DFT results

1. HfMoN2 [P-6m2], (10-10) in-plane biaxial strain of +1.6%, no out-of-plane cell relaxation: PBEsol average nearest-neighbor distance ⟨dNN⟩ 2.202 Å, smallest first-neighbour distance of molybdenum 2.164 Å, longest Mo bond length in the first coordination shell 2.177 Å
2. Ac3Ge [P63/mmc], in the Ac3Si lattice: r2SCAN average nearest-neighbor distance ⟨dNN⟩ 3.410 Å, ⟨dNN⟩ (Ge site, 12-fold coordination) 3.606 Å
3. TiBiFe2O6 [R3], uniaxially strained by -2.25% along [11-20], zero transverse strain: PBE (remark: doubtful: the cells may differ in a second way, such as a distortion that only some of them made, so their differences needn't come from the stated change) average nearest-neighbor distance ⟨dNN⟩ 1.978 Å, smallest first-neighbour distance of oxygen 1.920 Å, longest O bond length in the first coordination shell 2.292 Å
4. TaSSe [P-6m2], in the MoSSe lattice: PBE+D3(BJ) average nearest-neighbor distance ⟨dNN⟩ 2.504 Å, ⟨dNN⟩ (Ta site, 6-fold coordination) 2.504 Å
5. HgNiCl4, 2D sheet: PBEsol average nearest-neighbor distance ⟨dNN⟩ 2.420 Å, vertical height h between the lowest and highest atoms 2.802 Å, a 3.589 Å, b 6.519 Å, ⟨dNN⟩ (Hg site, 6-fold coordination) 2.663 Å
6. fluorite-type stannic oxide [Fm-3m], in the ZrO2 lattice: PBEsol average nearest-neighbor distance ⟨dNN⟩ 2.194 Å, ⟨dNN⟩ (Sn site, 8-fold coordination) 2.194 Å
7. hafnium orthosilicate (HfSiO4) [Pmn21], in the GeSiO4 lattice: PBEsol average nearest-neighbor distance ⟨dNN⟩ 1.796 Å, ⟨dNN⟩ (Hf site, 6-fold coordination) 1.966 Å
8. B2 cesium chloride, (001) in-plane biaxial strain of +1.5%, no out-of-plane cell relaxation: PBE average nearest-neighbor distance ⟨dNN⟩ 3.679 Å, smallest first-neighbour distance of chlorine 3.679 Å, longest Cl bond length in the first coordination shell 3.679 Å
9. Fe3Co2 [I4/mmm], (001) in-plane biaxial strain of +2.25%, no out-of-plane cell relaxation: PBEsol average nearest-neighbor distance ⟨dNN⟩ 2.459 Å, smallest first-neighbour distance of cobalt 2.459 Å, longest Co bond length in the first coordination shell 2.461 Å
10. LaBrCl2 [Pm], +3% uniaxial strain along [100], other dimensions held: PBEsol average nearest-neighbor distance ⟨dNN⟩ 2.959 Å, smallest first-neighbour distance of lanthanum 2.910 Å, longest La bond length in the first coordination shell 3.125 Å
11. bismuthyl bromide (BiOBr), 2D sheet: PBEsol average nearest-neighbor distance ⟨dNN⟩ 2.600 Å, vertical height h between the lowest and highest atoms 5.657 Å, a 3.890 Å, ⟨dNN⟩ (Bi site, 4-fold coordination) 2.317 Å
12. Cd2Zn2Se3Te [Pmm2], +1.2% shear strain between [001] and [010]: PBE average nearest-neighbor distance ⟨dNN⟩ 2.567 Å, smallest first-neighbour distance of tellurium 2.667 Å, longest Te bond length in the first coordination shell 2.815 Å
13. titanium orthosilicate (TiSiO4) [P-3m1], in the GeSiO4 lattice: r2SCAN average nearest-neighbor distance ⟨dNN⟩ 1.645 Å, ⟨dNN⟩ (Ti site, 4-fold coordination) 1.731 Å
14. NbZrAlN3 [I4mm], in the NbZrCrN3 lattice: PBE average nearest-neighbor distance ⟨dNN⟩ 2.087 Å, ⟨dNN⟩ (Al site, 6-fold coordination) 2.139 Å
15. LuPO4 [P6222], on the lattice of CePO4: PBEsol average nearest-neighbor distance ⟨dNN⟩ 1.704 Å, ⟨dNN⟩ (Lu site, 8-fold coordination) 2.465 Å
16. Hf2SnO6 [P-3m1], on the lattice of Hf2TiO6: PBEsol average nearest-neighbor distance ⟨dNN⟩ 2.127 Å, ⟨dNN⟩ (Sn site, 8-fold coordination) 2.147 Å
17. WSTe [P-6m2], in the ReSTe lattice: rev-vdW-DF2 average nearest-neighbor distance ⟨dNN⟩ 2.583 Å, ⟨dNN⟩ (W site, 6-fold coordination) 2.583 Å
18. cristobalite-like boron phosphate, (001) in-plane biaxial strain of +2.25%, no out-of-plane cell relaxation: r2SCAN average nearest-neighbor distance ⟨dNN⟩ 1.478 Å, smallest first-neighbour distance of boron 1.467 Å, longest B bond length in the first coordination shell 1.467 Å
19. zirconium germanate (ZrGeO4) [P-4m2], in the ZrTiO4 lattice: PBE average nearest-neighbor distance ⟨dNN⟩ 1.981 Å, ⟨dNN⟩ (Ge site, 4-fold coordination) 1.957 Å
20. Cd2Zn2S3Se [P3m1], (0001) in-plane biaxial strain of +3%, no out-of-plane cell relaxation: PBEsol average nearest-neighbor distance ⟨dNN⟩ 2.464 Å, smallest first-neighbour distance of zinc 2.339 Å, longest Zn bond length in the first coordination shell 2.503 Å
21. hcp Pd [P63/mmc], +4.5% shear strain between [1-100] and [0001]: PBEsol average nearest-neighbor distance ⟨dNN⟩ 2.719 Å, smallest first-neighbour distance of palladium 2.719 Å, longest Pd bond length in the first coordination shell 2.838 Å
22. strontium stannate (SrSnO3) [Pm-3m], in the SrRuO3 lattice: PBEsol average nearest-neighbor distance ⟨dNN⟩ 2.115 Å, ⟨dNN⟩ (Sn site, 6-fold coordination) 1.954 Å
23. TaWTe4, sheet, -1.5% biaxial strain in its plane: PBE average nearest-neighbor distance ⟨dNN⟩ 2.753 Å, vertical height h between the lowest and highest atoms 3.870 Å, smallest first-neighbour distance of tantalum 2.789 Å, longest Ta bond length in the first coordination shell 2.817 Å
24. C, sheet, +2% uniaxial strain in its plane, at right angles to a shortest lattice vector: PBEsol average nearest-neighbor distance ⟨dNN⟩ 1.425 Å, vertical height h between the lowest and highest atoms 0.000 Å, smallest first-neighbour distance of carbon 1.425 Å, longest C bond length in the first coordination shell 1.443 Å, in-plane lateral strain -0.346 %